DFT results

Within LAK, Re₂Sn₃Te₁₀ [P3̄m1, No. 164] (remark: doubtful: it includes the strain energy of another functional's geometry) is found to have an E_form of 0.20 eV/atom.
PrTeCl [P4/nmm, No. 129] was studied in DFT (r2SCAN), where its E_form equals -2.29 eV/atom.
NaLaSi₂O₆ [P4/mmm, No. 123] was studied in revTPSS (remark: doubtful: it includes the strain energy of another functional's geometry), where its E_form equals -2.79 eV/atom.
Within PET-OMAD-S (machine-learned potential), In₇N₃As₃Sb [Imm2, No. 44] is found to have an E_form of 0.08 eV/atom.
Within MACE-MPA-0 (machine-learned potential), Cu₂CoCl₄ [I4̄2m, No. 121] is found to have an E_form of -0.59 eV/atom.
CsCdH₃ [Pm3̄m, No. 221] was studied in DFT (r2SCAN), where its E_form equals -0.06 eV/atom.
Ca2HfTiO6 [I4/m] was studied in DFT (r2SCAN), where its E_form equals -3.57 eV/atom.
Within DFT (r2SCAN), Cu₂Ge₃Se₅ [R3̄m, No. 166] is found to have an E_form of -0.14 eV/atom.
Ba₃CaS₄ [Pmma, No. 51] was studied in SevenNet-l3i5 (machine-learned potential), where its E_form equals -2.05 eV/atom.
LiSmAu₂P₂ [P3̄m1, No. 164] was studied in PET-OMat-S (machine-learned potential), where its E_form equals -0.77 eV/atom.
K₂CdSiTe₄ [Fmm2, No. 42] was studied in DFT (r2SCAN), where its E_form equals -0.72 eV/atom.
PtNiCu₂Al₆ [P3m1, No. 156] was studied in TM (remark: doubtful: it includes the strain energy of another functional's geometry), where its E_form equals -0.44 eV/atom.
CuCoSnSe4 [Imma] was studied in DFT (LDA) (remark: doubtful: it includes the strain energy of another functional's geometry), where its E_form equals -0.27 eV/atom.
VMo3Se6Te2 [P3m1] was studied in r2SCAN+D3(BJ), where its E_form equals -0.64 eV/atom.
V₂PtPdGa₂ [P6̄m2, No. 187] was studied in DFT (LDA) (remark: not the ground state; doubtful: it includes the strain energy of another functional's geometry), where its E_form equals -0.40 eV/atom.
Within AM05, Zn₃Al₂Se₆ [R3, No. 146] (remark: doubtful: it includes the strain energy of another functional's geometry) is found to have an E_form of -0.68 eV/atom.